DFT results

1. amorphous InGaZnO4 cooled from the melt at 270 K/ps, O atom (bonded to 2 Ga and 1 Zn at 1.80 to 2.06 Å), defect-free, quenched sample 7: r²SCAN with semicore states (remark: such values missed their lab check; a learned potential made the glass) nuclear quadrupole coupling constant C_Q of ¹⁷O 5.75 MHz
2. amorphous mixed oxide of indium, gallium and zinc in the atomic proportions 1:1:4, O atom (of a hydroxyl; neighbours Zn at 2.00 Å (which has 4 O), Zn at 2.03 Å (4 O), Zn at 2.08 Å (6 O); H at 1.002 Å; 1.0 Å from the defect) at interstitial H (charge +1; as a hydroxyl; nearest metals Zn at 2.4 Å, Zn at 2.4 Å, Zn at 2.5 Å, Zn at 2.7 Å and Zn at 2.8 Å): LAK on r²SCAN geometries (remark: such values missed their lab check; a learned potential made the glass) nuclear quadrupole coupling constant C_Q of ¹⁷O -4.79 MHz, quadrupolar asymmetry parameter ηQ 0.27
3. amorphous mixed oxide of indium, gallium and zinc in the atomic proportions 1:3:2, O atom (neighbours Ga at 1.87 Å (which has 4 O), Ga at 1.89 Å (4 O), Zn at 2.10 Å (4 O); 2.52 Å from the defect) at an O vacancy holding one H (charge -1; as H on metal; the missing O was bonded to 2 Ga and 1 Zn; nearest metals Zn at 1.2 Å, Ga at 1.8 Å, Ga at 2.2 Å, Zn at 3.1 Å and Zn at 3.6 Å): HSE06 on r²SCAN geometries (remark: such values missed their lab check; a learned potential made the glass; metals trap two of the electrons, and in HSE06 such forms are almost never as stable as charge +1; includes a lasting rearrangement of the glass) nuclear quadrupole coupling constant C_Q of ¹⁷O 6.49 MHz, quadrupolar asymmetry parameter ηQ 0.71
4. amorphous In-Zn-O with In:Zn = 1:3, O atom (bonded to 3 Zn at 1.86 to 1.95 Å), defect-free, quenched sample 1: HSE06 on r²SCAN geometries (remark: such values missed their lab check; a learned potential made the glass) nuclear quadrupole coupling constant C_Q of ¹⁷O 3.00 MHz